Simulation summary

Within r2SCAN, (111) cleavage through a layer of substitutional Sb on Si sites in Si (Fd-3m) (1.95 Sb atoms/nm² (1 per 4 primitive surface cells), charge-neutral supercell, cleaved between atomic layers 2.36 Å apart) is found to have a cleavage stress σ at an opening of 2.2 Å (unrelaxed) of 2.17 GPa.
Within r2SCAN, (111) cleavage through a layer of substitutional W on Cu sites in Cu (Fm-3m) (4.52 W atoms/nm² (1 per 4 primitive surface cells), charge-neutral supercell, cleaved between atomic layers 2.06 Å apart) is found to have a cleavage stress σ at an opening of 0.25 Å (unrelaxed) of 20.4 GPa, a cleavage stress σ at an opening of 0.45 Å (unrelaxed) of 24.5 GPa, a cleavage stress σ at an opening of 0.49 Å (unrelaxed) of 24.5 GPa, a cleavage stress σ at an opening of 0.65 Å (unrelaxed) of 23.6 GPa, a cleavage stress σ at an opening of 0.9 Å (unrelaxed) of 19.7 GPa and a cleavage stress σ at an opening of 1.4 Å (unrelaxed) of 11.5 GPa.